LDA gives tetragonal ordered Ca2LaAl0.5In0.5O [I4/mmm, tetragonal] a calculated bandgap energy of 0.00 eV.
HSE06 predicts that tetragonal AuCuInGaTe4 [I-4, tetragonal] has a calculated bandgap energy of 0.73 eV.
HSE06 gives Ti2Ru [I4/mmm] a calculated bandgap energy of 0.00 eV.
HISS gives monoclinic ordered Mg0.25Cd0.25Zn0.5S [Cm, monoclinic] ((001) biaxial strain, ε = +1.6%) a calculated bandgap energy of 3.54 eV.